{"formula": "geikielite (MgTiO3)", "case": "neutral Ti vacancy, pure-element reservoirs, 40-atom supercell", "xc": "PBEsol", "formation energy [eV]": 15.42}
{"formula": "Mo4S5Se3", "sg": "P3m1", "case": "neutral Se vacancy (site 3 of 3), pure-element reservoirs, 36-atom supercell", "xc": "PBE+D3(BJ)", "formation energy [eV]": 2.74}
{"formula": "Ca2AuAs", "sg": "Immm", "case": "neutral As vacancy, (110) biaxial strain ε = -3% (indexed on the ordered crystal's axes), 32 atoms per cell, elemental reference states", "xc": "PBEsol", "formation energy [eV]": 2.44}
{"formula": "LaYO3", "sg": "P3m1", "case": "neutral O vacancy (site 8 of 9), pure-element reservoirs, 45-atom supercell", "xc": "PBEsol", "formation energy [eV]": 6.42}